r2SCAN run on LaPtIn₃ (space group I4mm, no. 107), +1% isotropic strain within the (001) plane finished: mean atomic volume = 25 Å³/atom